Computed values

crystal, symmetry, theory, theoretical density [g cm⁻³], energy relative to competing phases [meV per atom], cohesion energy [eV atom⁻¹]
CsTlBr4, I41/a, r²SCAN+rVV10, 4.48, 35, 2.60